| Crystal | Symmetry | Case | Functional | Remark | Result |
|---|---|---|---|---|---|
| YAl3N4 | Cm, monoclinic | Be-for-Al substitution (BeAl), an ordered alloy, on the 2a site with 4 N neighbours at a mean 1.92 Å | r2SCAN | this charge state isn't settled | distance between Be and its nearest neighbor N in the -1 charge state 1.65 angstrom; distance of the Be atom from the lattice site, charge -1 1.09 angstrom |
| wurtzite InN | - | Be-for-In substitution (BeIn) | DD-RSH-CAM | this charge state isn't settled | distance between Be and its nearest neighbor N in the +2 charge state 1.64 angstrom; distance of the Be atom from the lattice site, charge +2 0.78 angstrom |